DFT results

Task: estimate the HSE06 result for orthorhombic ordered Au2Sn0.5Ge0.5Sb in No. 65 (remark: doubtful: it includes the strain energy of another functional's geometry).
Answer: energy difference ΔE with respect to the P2/m ordered configuration -3.491 meV per atom

Q: What does WC give for orthorhombic Ca2AgSbS4 in No. 74 (ordered, space group Imma, 46% unlike pairs) (remark: doubtful: it includes the strain energy of another functional's geometry)?
A: The energy difference ΔE with respect to the P2/m ordered configuration is -0.248 meV per atom.

Task: estimate the revTPSS result for Nb2V2Pt in Cm (remark: doubtful: it includes the strain energy of another functional's geometry).
Answer: energy difference ΔE with respect to the P2/m ordered configuration -18.95 meV per atom

Q: What does r²SCAN give for orthorhombic MgPbSn2Te4 in No. 65?
A: The energy difference ΔE with respect to the P2/m ordered configuration is -20.11 meV per atom.

Task: estimate the MS-B86bl result for Ga2SeS in P21/m (remark: doubtful: it includes the strain energy of another functional's geometry).
Answer: energy difference ΔE with respect to the P2/m ordered configuration -3.735 meV per atom

Q: What does RPA@r2SCAN give for Mg2ZrTaN4 in Cmmm?
A: The energy difference ΔE with respect to the P2/m ordered configuration is -23.41 meV per atom.

Q: What does OFR2 give for triclinic ordered Hf0.5Ti0.5Te2 in No. 2 (remark: doubtful: it includes the strain energy of another functional's geometry)?
A: The energy difference ΔE with respect to the P2/m ordered configuration is -1.014 meV per atom.

Task: estimate the r2SCAN-L result for triclinic ordered MgHf0.5Ti0.5N2 in No. 1 (remark: doubtful: it includes the strain energy of another functional's geometry).
Answer: energy difference ΔE with respect to the P2/m ordered configuration -4.937 meV per atom

Q: What does SevenNet-0 (machine-learned potential) give for orthorhombic Y4SiPTeSe in No. 74 (ordered, space group C2/m, 50% unlike pairs)?
A: The energy difference ΔE with respect to the P2/m ordered configuration is 1.829 meV per atom.